First-principles data

formula; theory; remark; electron barrier [eV]; hole barrier [eV]
monolayer SnSe on Mo(111); r²SCAN+rVV10 with HSE06 band edges; "the sheet didn't stay whole; this method failed a lab check: a barrier's change between two contacts, against spectra"; 0.68; 0.865
tetragonal molybdenum dioxide (100)/silver hexafluorotantalate (102) interface; r²SCAN+rVV10 with HSE06 band edges; this method failed a lab check: a barrier's change between two metals on one substrate; 2.81; 2.39